DFT results

| formula | theory | remark | work of separation [J/m²] |
|---|---|---|---|
| hexagonal ZnO(11-20) with a cubic YB6(111) overlayer | r2SCAN+rVV10 | this method failed a lab check: work of separation | 1.56 |
| TiO2(112) [I4_1/amd] with a tetragonal NbPd3(001) overlayer | r2SCAN+rVV10 | this method failed a lab check: work of separation | 2.63 |